Computed values

[PBEsol] Zn7CdS4Se3Te (Pm) (remark: doubtful: it includes the strain energy of another functional's geometry): energy of mixing from Cd8S4Se3Te and Zn8S4Se3Te in the Pm structure = 11.63 meV/atom